First-principles data

[HSE06] GaIn3Sb2PAs (space group No. 6) (remark: doubtful: it includes the strain energy of another functional's geometry): energy of mixing from GaIn3P3As and GaIn3Sb3As in the Pm structure = 29.38 meV/atom